Computed values

| formula | case | functional | remark | most positive stable charge state [e] |
|---|---|---|---|---|
| alpha-quartz SiO2 | substitutional Ir impurity at the Si site (Ir(Si)) | DD-RSH-CAM | a further charge may be stable; the carriers may be the host's own; a charge may not be stable | 2 |